First-principles data

## Ag2SiTe3 [Cmc2_1], (010)-oriented surface, 7.6 Å thick film
DFT (PBEsol) results
ionization potential (IP): 5.00 eV